Simulation summary

crystal, symmetry, theory, remark, result
InRhI₆, C2, r2SCAN+SOC, -, valence spin splitting 23 meV; valence spin splitting coefficient α 0.17 eV Å; conduction spin splitting 35 meV; conduction spin splitting coefficient α 0.22 eV Å
Y2Cu4GaAl3, P-4m2, r2SCAN meta-GGA, -, width of hyperbolic range 0.00 eV; mean interband ε2 from 800 to 2500 nm 29
Y₂GeP, Cmcm, r2SCAN meta-GGA, -, nearest neighbours (Y–P) 2.71 Å; nearest neighbours (Ge–Ge) 2.72 Å
SrCu₉Ge₄, I4/mcm, r2SCAN meta-GGA, "metallic, and in good metals electrons carry most of the heat", electronic thermal conductivity by Wiedemann Franz at 300 K 39 W/(m K); bulk over shear modulus 2.00; longitudinal sound speed 5.02 km/s; transverse sound speed 2.75 km/s; mean sound speed 3.07 km/s; Debye temperature 376 K; minimum lattice thermal conductivity 0.99 W/(m K)
TaO2Br, Cmcm, r2SCAN+rVV10, -, mean electron effective mass 0.50 m_e
C₄H₁₂N₂O₁₀P₂V₂, P2₁/c, r2SCAN+U+rVV10, -, Curie Weiss temperature -3.5 K
YAg2Sn, Pmmn, r2SCAN meta-GGA, -, resistivity times mean free path along worst axis 29.0 ×10⁻¹⁶ Ω m²
K₄CePa₃O₁₂, Im-3m, r2SCAN meta-GGA, -, states at the Fermi level 0.41 per eV per atom
Ca4MgAu5, P4/mmm, r2SCAN meta-GGA, -, width of hyperbolic range 0.00 eV; mean interband ε2 from 800 to 2500 nm 11
NiPt₃Ge, Pnma, r2SCAN meta-GGA, -, nearest neighbours (Pt–Ge) 2.49 Å; nearest neighbours (Ni–Pt) 2.59 Å
NiRhTeO₆, P4₂nm, r2SCAN+U, -, mean Bader charge (Ni) 1.43 e; mean Bader charge (Rh) 1.71 e; mean Bader charge (Te) 3.35 e; mean Bader charge (O) -1.08 e
Cr₂SbS₂, P2₁/m, HSE06 hybrid DFT, -, calculated band gap 0.0 eV
FeRhF₆, R-3, r2SCAN+U, -, elastic constant (C15) -5.3 GPa
RbNpN₂, C2/m, r2SCAN meta-GGA, -, calculated band gap 0.8 eV
Na₂SeO₄ (disodium selenate), Fddd, r2SCAN meta-GGA, -, distance to the next valence band 0.06 eV
BaSr₄Au₂, P2₁/m, r2SCAN meta-GGA, -, mean Bader basin volume (Ba) 44.1 Å³; mean Bader basin volume (Sr) 32.9 Å³; mean Bader basin volume (Au) 56.6 Å³